DFT results

compound & case & theory & remark & result \\
\hline
low-density amorphous structure of InGaZnO4 at 5.24 grams per cubic centimetre & O atom (bonded to 1 In, 1 Ga and 1 Zn; 2.72 Å from the defect) at interstitial H (charge -1; as a hydroxyl; nearest metals Zn at 2.5 Å, In at 2.7 Å, In at 2.7 Å, Zn at 3.1 Å and In at 3.3 Å) & LAK on r2SCAN geometries & such values missed their lab check; a learned potential made the glass; it may ionize in a larger cell; metals trap two of the electrons, and in HSE06 such forms are almost never as stable as charge +1; includes a lasting rearrangement of the glass & C_Q(¹⁷O) -4.86 MHz \\
amorphous In-Ga-Zn oxide (In:Ga:Zn = 4:2:3) & O atom (bonded to 2 In and 2 Zn; 3.76 Å from the defect) at an O vacancy holding two H (charge +2; as one H on metal and a hydroxyl; the missing O was bonded to 3 In and 1 Zn; nearest metals In at 2.0 Å, Zn at 2.1 Å, In at 2.3 Å, In at 2.7 Å and Ga at 3.1 Å) & r2SCAN & such values missed their lab check; a learned potential made the glass & C_Q(¹⁷O) -2.75 MHz; EFG asymmetry parameter η 0.35 \\
amorphous In-Ga-O with In:Ga = 3:1 & O atom (bonded to 2 In and 1 Ga; to 4 In without the defect; 2.30 Å from the defect) at an O vacancy holding one H (charge -1; as H on metal; the missing O was bonded to 4 In; nearest metals Ga at 1.6 Å, In at 2.2 Å, In at 2.3 Å, In at 2.6 Å and In at 3.7 Å) & r2SCAN & such values missed their lab check; a learned potential made the glass; it may ionize in a larger cell; metals trap two of the electrons, and in HSE06 such forms are almost never as stable as charge +1 & C_Q(¹⁷O) 3.06 MHz; EFG asymmetry parameter η 0.29 \\
amorphous form of In2O3 & O atom (bonded to 4 In at 2.05 to 2.34 Å), defect-free, quenched sample 1 & r2SCAN & such values missed their lab check; a learned potential made the glass; the sign means little, as η is near 1 & C_Q(¹⁷O) -3.20 MHz; EFG asymmetry parameter η 0.97 \\